Calculated properties

Bi2Te4O11 (#15) by r²SCANh -> theoretical Eg (direct) 4.20 eV, theoretical SOC-corrected band gap 3.68 eV, density ρ 6.94 g/cm3, energy relative to competing phases -12 meV/atom [expt.: Bi2Te4O11 (chekhovichite, P21): density 6.88 g/cm³ (measured specific gravity)]
MgAuF5 (#15) by HSE06 -> theoretical bandgap energy 4.3 eV
Hf3SiC (Cmcm) by the RPA on the rivals' mixture (on r²SCAN's orbitals) -> ΔE_RPA relative to the competing phase mixture 46 meV/atom
Zr3Al2N (P4132) by r²SCAN -> E_f -1.0 eV atom⁻¹